Calculations on Sc4CO3 in Pm-3m with r2SCAN meta-GGA yield a spectral width of the transparent region above the lowest plasmon frequency of 0.00 eV, a bandwidth of hyperbolic dispersion of 0.00 eV, a chroma C* of 38, a CIELAB lightness of 59, a redness (a*) of 36 and a CIELAB b* of 11.
With r2SCAN meta-GGA, we obtain for half-Heusler MgAuSn in F-43m a spectral width of the transparent region above the lowest plasmon frequency of 0.00 eV, a bandwidth of hyperbolic dispersion of 0.00 eV, a chroma C* of 44, a CIELAB lightness of 60, a redness (a*) of 43 and a CIELAB b* of -10.
Calculations on Al6N5 in P3m1 with r2SCAN meta-GGA yield a spectral width of the transparent region above the lowest plasmon frequency of 0.00 eV, a bandwidth of hyperbolic dispersion of 0.65 eV, a chroma C* of 40, a CIELAB lightness of 65, a redness (a*) of 6 and a CIELAB b* of 39.
With r2SCAN meta-GGA, we obtain for AlW6O15F6 in R-3 a spectral width of the transparent region above the lowest plasmon frequency of 1.35 eV, a bandwidth of hyperbolic dispersion of 0.27 eV, a chroma C* of 59, a CIELAB lightness of 49, a redness (a*) of 44 and a CIELAB b* of 40.